RhSn3 (No. 64) by DFT-r2SCAN -> reflectivity (450 nm) 58 %, reflectivity (550 nm) 60 %, reflectivity (633 nm) 60 %, reflectivity (650 nm) 59 %
RbKPtSe2 (No. 44) by r2SCAN+rVV10 -> electron effective mass me* along the a direction 0.34 m₀, electron effective mass along the b axis 0.52 m₀, electron effective mass along c 12 m₀
CoPdSb (No. 129) by DFT-r2SCAN -> density of states at the Fermi level with spin-orbit coupling 0.23 per eV per atom
C13H16N2S (P-1) by r2SCAN+rVV10 -> conduction-band effective mass 5.00 m₀
Y5Cr2C7 (Cmmm) by DFT-r2SCAN -> ρλ along the worst axis 610 ×10⁻¹⁶ Ω m²
TaNi14Sn (P4/mmm) by DFT-r2SCAN -> mean Ta Bader volume 12.6 Å3, mean Ni Bader volume 11.1 Å3, mean Sn Bader volume 14.2 Å3
Ca2YPd2 (No. 127) by DFT-r2SCAN -> D(EF) 0.64 per eV per atom
ScMgRh (No. 62) by DFT-r2SCAN -> interband contribution to ε2 at 0.5 eV 51, interband contribution to ε2 at 0.75 eV 41, interband contribution to ε2 at 1 eV 42, interband contribution to ε2 at 1.25 eV 36, interband contribution to ε2 at 1.5 eV 27, interband contribution to ε2 at 2 eV 20
C16H10ClN3O2Zn (P21/m) by r2SCAN+rVV10 -> 3d orbital population per Zn atom (occupied states) 10, occupied Zn 3d band centre relative to the VBM -4.83 eV, 2p orbital population per C atom (occupied states) 2.7, occupied C 2p band centre relative to the VBM -5.10 eV, 2p orbital population per O atom (occupied states) 4.8, occupied O 2p band centre relative to the VBM -3.05 eV
KTl2Sb (No. 63) by r2SCAN+rVV10 -> unscreened free-electron (Drude) plasma energy 1.93 eV, minimum unscreened ħω_p over polarizations 1.87 eV, lowest bulk plasmon energy 10.45 eV, fraction of incident sunlight absorbed by an opaque specimen 53 %, visible transmittance T_vis at a film thickness of 10 nm 20 %, width of the photon-energy range with hyperbolic dispersion 0.00 eV
spinel Ho2CdS4 by GW (G0W0@r2SCAN) (remark: 4f levels left out) -> calculated direct band gap 2.64 eV, VBM quasiparticle weight Z 0.77, quasi-particle pole strength at the conduction band bottom 0.81
NbNiSn (No. 216) by DFT-r2SCAN -> mean Nb Bader volume 16.1 Å3, mean Ni Bader volume 15.2 Å3, mean Sn Bader volume 22.0 Å3
Sc11Mg9Ni4 (No. 65) by DFT-r2SCAN -> Sc 3d contribution to N(EF) in states per eV per Sc atom 1.34, Ni 3d contribution to N(EF) in states per eV per Ni atom 0.27
PdHfF6 (No. 148) by r2SCAN shifted to the HSE06 gap -> refractive index n (λ → ∞) 1.55, high-frequency relative permittivity 2.40, optical constant n at 589 nm 1.56, Δn(λ → ∞) 0.015, Δn(589 nm) 0.017, constringence 46
RbCuCl3 (No. 15) by DFT-r2SCAN -> NN Cu–Cl separation 2.28 angstrom, NN Rb–Cl separation 3.35 angstrom
Sr2YS3 (No. 164) by DFT-r2SCAN -> interband contribution to ε2 at 0.5 eV 0.00, interband contribution to ε2 at 0.75 eV 0.34, interband contribution to ε2 at 1 eV 20, interband contribution to ε2 at 1.25 eV 6.1, interband contribution to ε2 at 1.5 eV 2.6, interband contribution to ε2 at 2 eV 0.74
Pd8Bi4S (Pmm2) by DFT-r2SCAN -> interband contribution to ε2 at 0.5 eV 96, interband contribution to ε2 at 0.75 eV 65, interband contribution to ε2 at 1 eV 48, interband contribution to ε2 at 1.25 eV 36, interband contribution to ε2 at 1.5 eV 27, interband contribution to ε2 at 2 eV 21
Y2C (P63/mmc) by DFT-r2SCAN -> 4d orbital population per Y atom (occupied states) 1.9, 2p orbital population per C atom (occupied states) 3.4, carbon 2p band centre (filled states only, Fermi level at zero) -2.03 eV
CsAgInBr6 (No. 5) by r2SCAN+rVV10 -> heat of formation -1.0 eV atom⁻¹
C19H15N3 (No. 2) by r2SCAN+rVV10 -> avg. Bader charge (C) 0.11 e, avg. Bader charge (H) 0.06 e, avg. Bader charge (N) -0.99 e
SrAu3Zn2 (Cmcm) by DFT-r2SCAN -> interband contribution to ε2 at 0.5 eV 89, interband contribution to ε2 at 0.75 eV 48, interband contribution to ε2 at 1 eV 35, interband contribution to ε2 at 1.25 eV 30, interband contribution to ε2 at 1.5 eV 28, interband contribution to ε2 at 2 eV 20
ZnV3O7 (Pnma) by r2SCAN+U -> conduction-band effective mass 5.40 m₀
half-Heusler ScPtSb by DFT-r2SCAN -> NN Pt–Sb separation 2.75 angstrom, NN Sc–Pt separation 2.75 angstrom
Au4GaBi (No. 12) by DFT-r2SCAN -> Au 5d contribution to N(EF) in states per eV per Au atom 0.081, Ga 4s contribution to N(EF) in states per eV per Ga atom 0.11, Ga 4p contribution to N(EF) in states per eV per Ga atom 0.35, Bi 6s contribution to N(EF) in states per eV per Bi atom 0.020, Bi 6p contribution to N(EF) in states per eV per Bi atom 0.49